{"formula": "3C-SiC", "case": "boron incorporated on the carbon sublattice next to boron incorporated on the silicon sublattice, 3C polytype, charge -1, spin 1/2, about C3v symmetry, nucleus: Si with 3 C at 1.89 to 1.92 Å and 1 B at 1.93 Å, 1.93 Å from the atom with the most spin, mean of 3 alike", "xc": "HSE06", "remark": "the isotropic part lacks core polarization", "isotropic ²⁹Si hyperfine coupling a [MHz]": 11.5, "axial ²⁹Si hyperfine coupling b (A∥ = a + 2b) [MHz]": -1.52}